formula; symmetry; case; functional; remark; result
InP; F-43m; Sb on In's site at the coherent twin boundary on (111), a rotation twin, charge 0; r2SCAN (VASP); -; relaxation volume (far from the fault) 11.4 Å³
wurtzite AlN; P63mc; Ag on Al's site, in its lowest form at each charge; HSE06; not checked against measurements; "relaxation volume (charge -2, Fermi level at the valence band top) 11.4 Å³; relaxation volume (charge -2, Fermi level at the conduction band bottom) -2.6 Å³; slope of the formation energy with tensile biaxial strain in the (001) plane (charge -2, Fermi level at the valence band top) -431 meV/%; slope of the formation energy with tensile strain under uniaxial stress along [100] (charge -2, Fermi level at the valence band top) -153 meV/%"
hexagonal lanthanum(III) oxide; P-3m1, no. 164; complex of interstitial H and a substitutional Al impurity at the La site, in its lowest form at each charge; HSE06; not checked against measurements; "relaxation volume (charge -1, Fermi level at the valence band top) -0.1 Å³; relaxation volume (charge -1, Fermi level at the conduction band bottom) -0.9 Å³; slope of the formation energy with tensile biaxial strain in the (001) plane (charge -1, Fermi level at the valence band top) 135 meV/%; slope of the formation energy with tensile strain under uniaxial stress along [100] (charge -1, Fermi level at the valence band top, minimum over orientations) -2 meV/%; slope of the formation energy with tensile strain under uniaxial stress along [100] (charge -1, Fermi level at the valence band top, maximum over orientations) 35 meV/%"
CaF2-type nickel disilicide; -; substitutional Ag impurity at the Ni site; r2SCAN; not checked against measurements; "relaxation volume 15.5 Å³; slope of the formation energy with tensile biaxial strain in the (001) plane -96 meV/%; slope of the formation energy with tensile strain under uniaxial stress along [100] -28 meV/%"
alpha-moly disilicide; -; substitutional Ta impurity at the Mo site; PBEsol; not checked against measurements; "relaxation volume 3.0 Å³; slope of the formation energy with tensile biaxial strain in the (001) plane -32 meV/%; slope of the formation energy with tensile strain under uniaxial stress along [100] -12 meV/%"
zincblende zinc(II) sulfide; F-43m, no. 216; substitutional N impurity at the S site, in its lowest form at each charge; r2SCAN; not checked against measurements; "relaxation volume (charge -1, Fermi level at the valence band top) -19.6 Å³; relaxation volume (charge -1, Fermi level at the conduction band bottom) -29.0 Å³; slope of the formation energy with tensile biaxial strain in the (001) plane (charge -1, Fermi level at the valence band top) 77 meV/%; slope of the formation energy with tensile strain under uniaxial stress along [110] (charge -1, Fermi level at the valence band top) 40 meV/%"
monoclinic hafnium dioxide; P21/c, no. 14; interstitial Ni, in the lowest form on its migration path; PBEsol; not checked against measurements; relaxation volume (charge 0) 5.4 Å³
4H-carborundum; -; complex of a Si vacancy and a substitutional F impurity at the C site, in its lowest form at each charge; DD-r2SCAN; not checked against measurements; "relaxation volume (charge +1, Fermi level at the valence band top) 2.9 Å³; relaxation volume (charge +1, Fermi level at the conduction band bottom) 3.4 Å³; slope of the formation energy with tensile biaxial strain in the (001) plane (charge +1, Fermi level at the valence band top) -92 meV/%; slope of the formation energy with tensile strain under uniaxial stress along [100] (charge +1, Fermi level at the valence band top, minimum over orientations) -56 meV/%; slope of the formation energy with tensile strain under uniaxial stress along [100] (charge +1, Fermi level at the valence band top, maximum over orientations) 2 meV/%"